Calculated properties

With anisotropic Eliashberg theory in PBEsol, we obtain for La3Sb2Te (space group Immm) a superconducting transition temperature from anisotropic Eliashberg theory of 0.0 K.
Calculations on cubic RhRuZr2 (space group Fm-3m) with anisotropic Eliashberg theory in PBEsol yield a superconducting transition temperature from anisotropic Eliashberg theory of 3.6 K.
With anisotropic Eliashberg theory in PBEsol, we obtain for Cu2SeS (space group P-4m2) a superconducting transition temperature from anisotropic Eliashberg theory of 1.8 K.
With anisotropic Eliashberg theory in PBEsol, we obtain for LaThBe4C4 (space group P4/mmm) a superconducting transition temperature from anisotropic Eliashberg theory of 4.3 K.
Calculations on cubic MgNSc3 (space group Pm-3m) with anisotropic Eliashberg theory in PBEsol yield a superconducting transition temperature from anisotropic Eliashberg theory of 1.3 K.
Calculations on tetragonal PbPdRhSc (space group I-4m2) with anisotropic Eliashberg theory in PBEsol yield a superconducting transition temperature from anisotropic Eliashberg theory of 0.1 K.
In the lab, InMg3 (Pm-3m) shows a superconducting temperature of 2.2 K (AuCu3 type). Calculations on L12 InMg3 (space group Pm-3m) with anisotropic Eliashberg theory in PBEsol yield a superconducting transition temperature from anisotropic Eliashberg theory of 0.1 K.
Calculations on hexagonal CuLa2Si3 (space group P-6m2) with anisotropic Eliashberg theory in PBEsol yield a superconducting transition temperature from anisotropic Eliashberg theory of 1.2 K.
Experiment gives CaPd2As2 (I4/mmm) a superconducting temperature of 1.27 K (ThCr2Si2 type, collapsed tetragonal). With anisotropic Eliashberg theory in PBEsol, we obtain for CaPd2As2 (space group I4/mmm) a superconducting transition temperature from anisotropic Eliashberg theory of 1.3 K.
With anisotropic Eliashberg theory in PBEsol, we obtain for LuZrTcBe (space group P4mm) a superconducting transition temperature from anisotropic Eliashberg theory of 1.4 K.
Calculations on hexagonal rhenium diboride (space group P63/mmc) with anisotropic Eliashberg theory in PBEsol yield a superconducting transition temperature from anisotropic Eliashberg theory of 0.0 K.
Calculations on cubic Ba2CdZn (space group Fm-3m) with anisotropic Eliashberg theory in PBEsol yield a superconducting transition temperature from anisotropic Eliashberg theory of 0.6 K.